Simulation summary

Q: What does B2GP-PLYP-D3(BJ)//ωB97X-D3(BJ) give for the gas-phase dissociation GeMe3(OMe) → GeMe3 + OCH3 (remark: not checked against measurements)?
A: The bond dissociation energy at 0 K is 4.05 eV.

Q: What does r2SCAN give for an As dangling bond (backed by one Al, one Ga and one In) with added F near the interface of Al2O3 on As-terminated In0.5Ga0.5As(001) (interface 2: In0.5Ga0.5As(001)/Al2O3, lower In0.5Ga0.5As face, As termination, 0.8 Å into In0.5Ga0.5As) (remark: one site in one model; the site was built around H, so may be tight; a lower structure may be missing; the passivant doesn't stay bonded at the defect; the defect moves or rebonds away from this site; not checked against measurements)?
A: The binding energy (positive if bound) relative to a free F atom (charge -1 before and after) is 4.79 eV and the binding energy (positive if bound) relative to a free F atom (Fermi level at the CBM of In0.5Ga0.5As) is 4.81 eV.

Q: What does r2SCAN give for an isolated 2.9 nm thick (110) slab of Mo in Im-3m, No. 229 (thickness: 13 atomic layers, adsorbate: N (ordered, top side only), coverage: 7.1 atoms/nm²)?
A: The relaxed interlayer spacing (layers 1 and 2 from the top) is 2.229 Å, the relaxed interlayer spacing (layers 2 and 3 from the top) is 2.236 Å and the relaxed interlayer spacing (layers 3 and 4 from the top) is 2.230 Å.

Task: estimate the PBEsol result for Gd-doped layered hexagonal GaN (16.7% of cation sites, layers held flat) (lattice-matched in plane to wurtzite (0001), biaxially strained by +1%, one SQS supercell (Ga40Gd8N48)) (remark: not checked against measurements).
Answer: lattice constant a 3.326 Å and lattice constant c 5.062 Å

Q: What does r2SCAN+rVV10 give for Co interstitial inside the layer of free-standing monolayer 2H-MoSe2 (remark: the same atoms are lower as another defect; such values missed their lab check)?
A: The transition level above valence band (+1/0) is 0.03 eV, the transition level below conduction band (+1/0) is 1.54 eV, the transition level relative to the vacuum level (+1/0) is -5.55 eV, the transition level above valence band (0/-1) is 1.07 eV, the transition level below conduction band (0/-1) is 0.50 eV and the transition level relative to the vacuum level (0/-1) is -4.51 eV.

Q: What does PBE0-D3(BJ)/SMD//B3LYP-D4 give for the aqueous cleavage of the Si-O bond of Si(OH)2-O in the ring Si(OH)2O(SiH2O)2 (a cluster model of strained SiO2) by acid hydrolysis with H3O⁺ (explicit solvation by 3 further H2O, 1 mol dm⁻³ etchant, by an associative mechanism) (remark: this method missed its lab check; probably too high, as the hydronium must stay beside the bond)?
A: The Gibbs energy barrier at 25 °C (largest rise from the reactants or any minimum reached first) is 94.9 kJ/mol and the log10 of the Eyring rate per bond in s⁻¹ (25 °C, 1 mol/L of etchant) is -3.8.

Task: estimate the r2SCAN result for Pd_Al in TiAl3 intermetallic in I4/mmm, No. 139 (most stable of the symmetry-inequivalent sites, chemical-potential limits from the pure elements or the onset of spontaneous vacancies, other compounds neglected) (remark: not checked against measurements).
Answer: solution energy (Ti-rich, Pd from bulk Pd) -0.70 eV and solution energy (Al-rich, Pd from bulk Pd) -0.12 eV

Task: estimate the r2SCAN molecular dynamics result for one impact of a neutral 15 eV He atom on pristine W(100) (perpendicular impact on a slab at 0 K, lateral offsets of 0.55 Å from an uppermost W and 1.49 Å from W lying 1.5 Å below the top, depth positive below the highest host atom) (remark: one trajectory, not a mean).
Answer: kinetic energy of the slab (at 74.6 fs) 0.21 eV

Task: estimate the detailed balance with unit sticking on r2SCAN+rVV10//rev-vdW-DF2 result for NH3 adsorbed on the Ir (211) facet (remark: the same calculation in rev-vdW-DF2 missed its lab check on binding energies).
Answer: log10 of the desorption rate constant in s⁻¹ (200 °C) -0.8, log10 of the desorption rate constant in s⁻¹ (300 °C) 2.0 and log10 of the desorption rate constant in s⁻¹ (400 °C) 3.9

Task: estimate the DD-PBE0 on HSE06 geometries result for Os_Ga in indium gallium zinc oxide (InGaZnO4) in P2/m, No. 10 (Ga and Zn ordered in rows, charge +2, spin 1/2, about Cs symmetry, nucleus: O with 1 Ga at 1.93 Å, 2 Zn at 2.05 Å and 1 Os at 2.06 Å, 2.06 Å from the atom with the most spin).
Answer: isotropic ¹⁷O hyperfine coupling a 2.29 MHz, axial ¹⁷O hyperfine coupling b (A∥ = a + 2b) -3.60 MHz, quadrupole coupling eQVzz/h of ¹⁷O -2.24 MHz and net spin on the atom (in its Voronoi cell) 0.021 electrons

Task: estimate the rev-vdW-DF2 result for an ordered monolayer of the carboxylic acid C9H18O2 (R-COOH → RCOO* + ½ H2, R = octyl) on bare Co(0001) (5.44 molecules per nm², 2 per cell) (remark: this kind of calculation missed its lab check; such changes were mostly too negative).
Answer: change in work function on coating -1.62 eV

Task: estimate the B2GP-PLYP-D3(BJ)//ωB97X-D3(BJ) result for the gas-phase dissociative ionization e⁻ + SeH(NHMe) → Se(NHMe) + H⁺ + 2 e⁻ (remark: not checked against measurements).
Answer: thermochemical threshold energy at 0 K 16.23 eV